First-principles data

At the hybrid DFT (HSE06) level, a complex of H at an interstitial site and Ca on the Hf site in monoclinic hafnia (space group P21/c) (total magnetic moment 1 μB for q = 0 and 0 μB for q = -1) (remark: one charge is never the lowest (negative U); such barriers missed their lab check, and real ones can be far lower) shows a classical capture barrier from the configuration-coordinate curves (electron capture at charge 0) of 1.47 eV.